Calculated properties

VSi2 (vanadium disilicide) (P6222, no. 180), site-exchange disorder, LRO parameter η = 0.76 (η = 1 perfectly ordered, η = 0 random), spins initialized parallel | LDA on PBEsol geometries | mean size of an atom's magnetic moment 0.00 μB | largest size of an atom's magnetic moment 0.00 μB
Al3Ti (I4/mmm), antisite disorder, D022 structure, long-range order parameter 0.89, where 1 is ordered and 0 random, begun with parallel moments | LDA on PBEsol geometries (remark: relaxed without spin) | mean size of an atom's magnetic moment 0.00 μB | largest size of an atom's magnetic moment 0.00 μB
CoSi2 (cobalt disilicide) (Fm-3m, no. 225), site-exchange disorder, LRO parameter η = 0.50 (η = 1 perfectly ordered, η = 0 random), spins initialized parallel | LDA on PBEsol geometries (remark: the lattice partly rebuilt itself on relaxing; a cell changed shape, which a film might not allow; not fully relaxed) | mean size of an atom's magnetic moment 0.01 μB | largest size of an atom's magnetic moment 0.98 μB